Task: estimate the HSE06 ΔSCF on r2SCAN+rVV10 geometries result for an N atom (in C6H18HfN3; bonded to 2 C and Hf, and to Hf of the surface; one of 2 alike) of the adsorbed product of the step O-H* + HfCp(NMe2)3 → O-Hf(NMe2)3* + CpH on (-111)-oriented monoclinic HfO2 after surface hydroxylation (2.3 × 10¹⁴ terminal and 2.3 × 10¹⁴ bridging OH groups/cm²) (adsorbed at an areal density of 0.76/nm²) (remark: not checked against measurements; the product may have lower forms).
Answer: N 1s binding-energy shift relative to gas-phase HfCp(NMe2)3 (N bonded to 2 C and Hf), averaged over 3 atoms of this kind 0.32 eV

Q: What does HSE06 ΔSCF give for an N atom (bonded to 3 Si at 1.66 to 1.73 Å; 2.3 Å from the defect's centre; 3.9 Å into the amorphous Si3N4 from the interface at the N face (000-1) of GaN) at an N vacancy (charge -1; 4.0 Å into the amorphous Si3N4 from the interface at the N face (000-1) of GaN) in a stack of Si3N4 on polar-face GaN (remark: atoms' shifts narrowly missed their lab check; one small model of the interface; a bond of the stack has broken; includes this model's interface dipole)?
A: The N 1s core-level shift relative to the mean binding energy inside defect-free GaN is -0.79 eV.

Task: estimate the PBEsol ΔSCF on HSE06 geometries result for an N atom (bonded to 4 Ga at 1.91 to 1.97 Å; 2.6 Å from the defect's centre; 1.6 Å into the GaN from the interface at the Ga face (0001) of GaN) at an N vacancy with added F (charge 0; 2.2 Å into the GaN from the interface at the Ga face (0001) of GaN) in a stack of coherently strained Al0.25Ga0.75N on GaN(0001) (remark: atoms' shifts narrowly missed their lab check; one small model of the interface; the alloy is an ordered stand-in).
Answer: change in the same atom's N 1s binding energy on introducing the defect 0.00 eV, N 1s initial-state shift referenced to the same atom without the defect -0.04 eV and final-state contribution to the N 1s core-level shift relative to the same atom without the defect 0.04 eV

Q: What does r2SCAN ΔSCF on r2SCAN+rVV10 geometries give for an N atom (in C11H24N3Zr; bonded to H, 2 C and Zr; donating an H bond to O) of reacted ZrCp(NMe2)3 (turned into C11H24N3Zr (with H from the slab, on O)) on OH-terminated amorphous Al2O3 (7.2 OH nm⁻²) (adsorbed at an areal density of 0.45/nm²) (remark: not checked against measurements; one small patch, and a learned potential made the glass; the surface is metastable, as it has a lower form; other products may be lower)?
A: The N 1s core-level shift (CLS) vs. gas-phase CpZr(NMe2)3 N bonded to 2 C and Zr, mean of 3 alike atoms is 1.99 eV, the initial-state part of the N 1s shift (relative to N bonded to 2 C and Zr in gaseous ZrCp(NMe2)3, a mean over 3 such atoms) is 2.13 eV and the final-state (screening) part of the N 1s shift (relative to N bonded to 2 C and Zr in gaseous ZrCp(NMe2)3, a mean over 3 such atoms) is -0.14 eV.

Task: estimate the r2SCAN ΔSCF result for the Be-P pair (Be_Ga–P_N) in gallium(III) nitride (GaN) (charge +1, atom: N with 1 Be at 1.73 Å, 1 P at 1.89 Å and 2 Ga at 2.04 to 2.05 Å, 1.7 Å from the defect) (remark: such values missed their lab check).
Answer: ΔE_B(N 1s) relative to the perfect crystal 1.04 eV, initial-state term of ΔE_B(N 1s) (defective minus perfect crystal) 1.26 eV and screening contribution to the N 1s binding-energy shift with respect to the pristine crystal -0.22 eV

Task: estimate the PBEsol ΔSCF on r2SCAN+rVV10 geometries result for an N atom (in C2H6N; bonded to 2 C, and to Ti of the surface) of the adsorbed product of the step Sn(NMe2)4 → Sn(NMe2)3* + NMe2* on clean TiN(100) surface (adsorbed at an areal density of 0.86/nm²) (remark: not checked against measurements; the product may have lower forms; the hole is probably overscreened in this small cell).
Answer: N 1s BE shift vs. N bonded to 2 C and Sn in Sn(NMe2)4(g) (WF of adsorbate-free surface added) -2.61 eV

Q: What does r2SCAN ΔSCF on r2SCAN+rVV10 geometries give for an N atom (bonded to 3 C; one of 2 alike) of intact adsorbed 1,3-dimethylimidazol-2-ylidene on surface-hydroxylated m-ZrO2(-111) (4.5 OH_br/nm²) (adsorbed at an areal density of 0.75/nm²) (remark: not checked against measurements; a bond of the surface opens)?
A: The N 1s binding energy shift with respect to the N atom bonded to 3 C in IMe vapour is 0.00 eV, the initial-state part of the N 1s shift (relative to N bonded to 3 C in gaseous IMe) is 1.21 eV and the final-state (screening) part of the N 1s shift (relative to N bonded to 3 C in gaseous IMe) is -1.21 eV.

Q: What does HSE06 ΔSCF give for an N atom (bonded to 2 Si at 1.66 to 1.67 Å with an angle of 128°; 2.5 Å from the defect's centre; 0.3 Å into the amorphous Si3N4 from the interface) at interstitial H (charge -1; 0.8 Å into the Si from the interface) in a stack of Si3N4 film on the Si(001) substrate (remark: atoms' shifts narrowly missed their lab check; one small model of the interface)?
A: The N 1s XPS peak shift toward higher binding energy from the average position inside the amorphous Si3N4 before the defect is introduced is -2.48 eV.